Calculated properties

When an isolated HfO2(111) slab of 5 cation planes constructed from the rhombohedral R3 phase (indexed on a 5.1 × 5.1 × 5.1 Å cell, at -1.5% biaxial strain, bare, faces named by its polarization as cut) is calculated with one-shot HSE06 on r2SCAN+rVV10 orbitals and geometries (remark: not checked against measurements; the film left that phase as it relaxed, and what it became depends on the search; the k-mesh can miss a band edge), the IE (positive polar face) is 8.14 eV, the ionization energy (IE) at the face with negative polarization charge is 8.14 eV, the electron affinity (EA) on the face with positive polarisation charge is 2.11 eV, the E_vac − E_CBM at the negative polar face is 2.11 eV and the calculated band gap E_g (counting any surface states) is 6.0 eV.
When a surface N atom (bonded to 3 Ta, and to Si of the adsorbate; 0.8 Å above the adsorbate-free surface's top heavy atom) beside reacted SiH3(NiPr2) (split into C6H16NSi (on N and Ta) and H (on Ta)) on distorted cubic TaN(100) without adsorbates (coverage 0.65 per nm²) is calculated with r2SCAN+rVV10 (remark: the thin slab distorts; the surface is metastable, as it has a lower form; other products may be lower), the shortest N-Ta bond distance is 1.89 Å, the longest N–Ta bond is 2.49 Å and the distance from surface N to the bonded Si atom of the adsorbate is 1.72 Å.
We ran LAK on r2SCAN geometries on a Ga atom (bonded to 4 O; 3.97 Å from the defect) at interstitial H (charge +1; as a hydroxyl; nearest metals Zn at 2.5 Å, Zn at 2.5 Å, Zn at 2.5 Å, In at 2.6 Å and Zn at 3.1 Å) in amorphous In-Ga-Zn oxide (In:Ga:Zn = 1:3:6) (remark: such values missed their lab check; a learned potential made the glass; the sign means little, as η is near 1) and found that its ⁷¹Ga quadrupole coupling C_Q (eQV_zz/h) is -16.4 MHz.
We ran LAK on r2SCAN geometries on an O atom (bonded to 2 Ga; to 2 Ga and 1 Zn without the defect; 2.90 Å from the defect) at interstitial H (charge +1; as a hydroxyl; nearest metals Zn at 2.4 Å, Ga at 2.5 Å, Zn at 2.7 Å, Zn at 3.3 Å and Zn at 3.3 Å) in amorphous InGaZnO4 with a low mass density of 4.75 g cm⁻³ (remark: such values missed their lab check; a learned potential made the glass; includes a lasting rearrangement of the glass; the sign means little, as η is near 1) and found that its C_Q(¹⁷O) is 5.25 MHz.
We ran RPBE//rev-vdW-DF2 on CH3NHC adsorbed on the (111) facet of CoSi2 with Si as the terminating layer (remark: the same calculation in rev-vdW-DF2 missed its lab check) and found that its formation energy referenced to gas-phase CH4, NH3 and H2 is 3.15 eV.
We ran DFT (r2SCAN) on interstitial N at the Σ9 (221)[1-10] STGB in NiAl (CsCl type) (most stable interstitial site, one solute atom per 0.74 nm²) (remark: not checked against measurements) and found that its interstitial segregation energy with respect to bulk NiAl (negative if segregation is exothermic) is -1.35 eV.
We ran RPBE + transition-state theory with r2SCAN vibrations on a surface Ta vacancy on Si/Ta-terminated Ta2Si(110) (CuAl2 structure) (ideal cut, lowest-energy termination) (remark: the same calculation in r2SCAN missed its lab check on pure metals' adatoms; this ideal face wouldn't be stable in equilibrium) and found that its log10 of the defect diffusivity along [001] in cm²/s at 300 °C is -27.2.
We ran RPBE//r2SCAN+rVV10 on the reaction O-AlMeCl* + NH3 → O-AlCl(NH2)* + CH4 (co-reactant's ligand exchange; following O-H* + AlMe2Cl → O-AlMeCl* + CH4; the grafted Al is bonded to one O and one OH of the surface) on α-cristobalite SiO2(101) terminated by 4.9 non-geminal single silanol groups per nm² (1.63 nm² cell) (remark: not checked against measurements) and found that its adsorption energy prior to reaction, negative for binding is -1.00 eV, its reaction energy after desorption of the gaseous product, relative to the separated reactants is -0.80 eV, its energy of the separated products relative to the separated reactants, at the best site found is -0.93 eV, its reaction energy ΔE, separated reactants → adsorbed products (before desorption) is -0.71 eV and its product desorption energy is -0.09 eV.